Within r2SCAN+rVV10, MgBr2(0001) on top of trigonal La2O3(0001), lattice match 2 is found to have an interface separation energy of 0.236 J m⁻², a d_min (film–substrate) of 3.24 Å and an interface dipole potential step ΔV of -0.301 eV.
Ir(110) on top of SrNiF6(11-20) was studied in r2SCAN+rVV10 (remark: this method failed a lab check: work of separation), where its interface separation energy equals 2.17 J m⁻².
RbH(110) on top of ZrOS(110), lattice match 2 was studied in r2SCAN+rVV10, where its interface separation energy equals 1.36 J m⁻², its d_min (film–substrate) equals 1.97 Å and its interface dipole potential step ΔV equals -3.34 eV.
Ag3Sn(100) on top of V2O5(001) was studied in r2SCAN+rVV10 (remark: this method failed a lab check: work of separation), where its interface separation energy equals 0.927 J m⁻².
F-43m CdSe(110) on F-43m NbRuSb(110) was studied in r2SCAN+rVV10, where its interface separation energy equals 1.66 J m⁻², its d_min (film–substrate) equals 2.56 Å and its interface dipole potential step ΔV equals 0.114 eV.
Within r2SCAN+rVV10, Ce(001) on a scheelite-type LiYF4(101) substrate (remark: this method failed a lab check: a work of adhesion's change between two substrates) is found to have a work of interfacial separation per unit area of 0.690 J m⁻², a min(W_sep, 2γ_metal) of 0.693 J m⁻² and an angle of contact of 122 °.
Within r2SCAN+rVV10, RbF(100) on top of LiCoO2(10-14) is found to have an interface separation energy of 0.625 J m⁻², a d_min (film–substrate) of 2.04 Å and an interface dipole potential step ΔV of -2.70 eV.
Within r2SCAN+rVV10, trigonal GeO2(10-11) on top of cubic CuI(110) is found to have an interface separation energy of 0.285 J m⁻², a d_min (film–substrate) of 1.95 Å and an interface dipole potential step ΔV of 1.40 eV.